tetragonal YC2, +1% uniaxial strain along [110] / HISS (remark: without LO-TO splitting) / highest zone-center phonon 1780 cm-1
PbGa2S2Se2 (space group Cccm) / DFT (PBEsol) (remark: without LO-TO splitting) / highest zone-center phonon 368 cm-1
Ba4Au (space group Pm-3m) / SevenNet-0 (machine-learned potential) (remark: without LO-TO splitting) / highest zone-center phonon 98 cm-1
AgNb2 (space group #140) / BEEF-vdW (remark: without LO-TO splitting) / highest zone-center phonon 267 cm-1